Calculated properties

| crystal | symmetry | system | experiment | theory | remark | work function φ [eV] |
|---|---|---|---|---|---|---|
| Ti2GaAl | Pmmm | (110) surface, 6.9 Å film | - | DFT (r2SCAN) | - | 4.4 |
| IrO2 | P42/mnm | (100) surface, 6.7 Å film | - | DFT (PBE) | - | 6.2 |
| HfSeTe | - | Nb replacing Hf in a sheet, x_Nb = 14.3% | - | DFT (PBEsol) | doubtful | 4.9 |
| Ir-Co compound IrCo | - | film, in (001) orientation,, roughly 9 Å in thickness, corresponding to a {311} face of the cubic parent | - | DFT (PBE) | - | 5.1 |
| WNbO4 | Cmmm | (010) surface, 14.1 Å film | - | DFT (PBEsol) | - | 5.0 |
| rock-salt InP | Fm-3m | (110) surface, 9.7 Å film | InP (F-43m): work function 4.45 eV (single crystal, (110) face, n-type surface) | revPBE | - | 4.5 |
| BiSb3SeTe5 | - | P substituting for Te (site 1 of 5) in a sheet, 10% P | - | r2SCAN+D4 | - | 5.1 |
| Au-Cu compound AuCu | - | film, in (110) orientation,, ~10 Å thick, outermost Au replaced by Ni | - | DFT (PBE) | - | 4.7 |
| tetragonal rutile vanadium(IV) oxide | - | (100) facet, thickness t = 9.1 Å | VO2 (P21/c): work function 4.81 eV | DFT (r2SCAN) | - | 6.0 |
| gold | #225 | (111) facet, thickness t = 9.4 Å | work function 5.31 eV (fcc, (111) face) | r2SCAN+D3(BJ) | - | 5.2 |
| Co | Fm-3m | (001) surface, 6.9 Å film | Co (fcc, Fm-3m): work function 5 eV | DFT (PBEsol) | - | 4.8 |
| MgHg2 | I4/mmm | (100) surface, 7.8 Å film | - | DFT (PBEsol) | - | 4.1 |
| PdNiGeSi | Pmn21 | (100) surface, 5.1 Å film | - | DFT (PBEsol) | - | 4.5 |
| Na-Cd compound NaCd | #59 | (010) facet, thickness t = 13.1 Å | - | DFT (LDA) | - | 2.6 |
| Rh-Pb compound RhPb2 | #140 | (101) facet, thickness t = 11.2 Å | - | DFT (PBEsol) | - | 4.1 |
| CaBGeP | P4/nmm | (100) surface, 10.0 Å film | - | DFT (PBEsol) | - | 3.7 |
| Mo3ReS5Te3 | #8 | two-dimensional structure, 1-layer | - | DFT (PBEsol) | doubtful | 4.7 |
| molybdenum tungsten silicide Mo3WSi8 | #71 | (010) facet, thickness t = 3.9 Å | - | DFT (PBEsol) | - | 4.4 |
| Rb-Hg compound RbHg2 | #74 | (100) facet, thickness t = 10.6 Å | - | DFT (PBE) | - | 2.8 |
| hafnium titanium nitride HfTiN2 | #12 | (010) facet, thickness t = 9.3 Å | - | DFT (LDA) | - | 3.0 |
| cobalt nickel silicide CoNiSi2 | - | film, in (010) orientation,, ca. 12 Å thick, in the ordered crystal's own setting | - | PW91 | - | 3.9 |
| iron nickel boride FeNiB2 | #31 | (100) facet, thickness t = 9.2 Å | - | DFT (PBE) | doubtful | 5.1 |
| 1T-cobalt ditelluride | - | two-dimensional structure, number of layers: 3 | - | DFT (LDA) | - | 5.1 |
| LiSbTe2 | #164 | (10-10) facet, thickness t = 3.7 Å | - | DFT (r2SCAN) | - | 5.2 |
| MoCoSi | Pnma | (001) surface, 10.4 Å film | - | DFT (PBE) | - | 4.4 |
| Ca-La-Cd compound CaLaCd2 | - | film, in (110) orientation,, ~11 Å thick, outermost Ca replaced by Y | - | DFT (PBEsol) | - | 3.4 |
| anti-NiAs-type niobium(III) nitride | - | (10-10) facet, thickness t = 10.3 Å | NbN (phase not stated): work function 3.92 eV | optB88-vdW | - | 3.8 |
| hexagonal FeGe | P6/mmm | (10-10) surface, 5.7 Å film | - | DFT (LDA) | - | 4.3 |
| Co2GeSi | #4 | (001) facet, thickness t = 4.5 Å | - | DFT (LDA) | - | 4.9 |
| boron monoarsenide | - | O replacing As in a sheet, 1/16 substitution | - | DFT (PBEsol) | - | 4.0 |
| Ni3Sn4 | C2/m | (110) surface, 11.4 Å film | - | optB88-vdW | - | 4.4 |
| tantalum(IV) carbide | - | film, in (001) orientation,, ~11 Å thick, outermost Ta replaced by Ti | - | BLYP | - | 3.7 |